First-principles data

| crystal | system | theory | remark | reaction energy of the ligand's uptake [eV] |
|---|---|---|---|---|
| fluorinated α-Al2O3(0001) with 15.3 F/nm² | reaction Al(acac)* + F* + Hacac(g) → Al(acac)2* + HF(g) at a top Al atom (originally bonded to 3 O and 3 F), 1.37 nm² supercell | rev-vdW-DF2//r2SCAN+rVV10 | not checked against measurements; a state may be metastable | -0.24 |